DFT results

| compound | symmetry | case | method | result |
|---|---|---|---|---|
| Al3NiPtRh | I4/mmm | - | LDA | average DOS within approximately ±0.4 eV of the Fermi level 0.389 states/eV per atom |
| BiN2STi4 | P-6m2 | - | r2SCAN-L | average DOS within approximately ±0.4 eV of the Fermi level 0.532 states/eV per atom |
| Te8VZr3 | R-3m | - | r2SCAN+D3(BJ) | average DOS within approximately ±0.4 eV of the Fermi level 0.391 states/eV per atom; spin polarisation near the Fermi level 45.06 %; largest single-site spin moment (m_max) 1.869 Bohr magnetons |
| Sc6Se8Zr | I4/mmm | - | PBEsol | average DOS within approximately ±0.4 eV of the Fermi level 0.545 states/eV per atom |
| AgAl7 | R-3m | In atom occupying an Al lattice site (site 1 of 4), 1/28 substitution | HSE06 | average DOS within approximately ±0.4 eV of the Fermi level 0.320 states/eV per atom |
| Au2SnBi | P-6m2 | Si substituting for Bi, 1 in 8 | r2SCAN | average DOS within approximately ±0.4 eV of the Fermi level 0.403 states/eV per atom |
| InY2Zn2 | P4/mbm | - | PBEsol | average DOS within approximately ±0.4 eV of the Fermi level 0.764 states/eV per atom |
| CaCu6Sb4 | P3 | neutral Sb interstitial, 33-atom cell | HSEsol | average DOS within approximately ±0.4 eV of the Fermi level 0.303 states/eV per atom |
| Cu3Pt2 | Pm | neutral Pt-site vacancy (site 1 of 4), cell size N_atoms = 30 | BEEF-vdW | average DOS within approximately ±0.4 eV of the Fermi level 0.524 states/eV per atom |
| Mg7Zn | P3m1 | neutral Zn-site vacancy, cell size N_atoms = 72 | AM05 | average DOS within approximately ±0.4 eV of the Fermi level 0.366 states/eV per atom |
| S3Sn2Te | P1 | As atom occupying a Te lattice site (site 1 of 2), 1/4 substitution | rVV10 | average DOS within approximately ±0.4 eV of the Fermi level 0.212 states/eV per atom |
| ZrFeCo4 | F-43m | neutral Fe-on-Co antisite, 24-atom cell | PBEsol | average DOS within approximately ±0.4 eV of the Fermi level 1.194 states/eV per atom; spin polarisation near the Fermi level -58.67 %; net spin magnetic moment per cell 30.42 Bohr magnetons; largest single-site spin moment (m_max) 2.796 Bohr magnetons |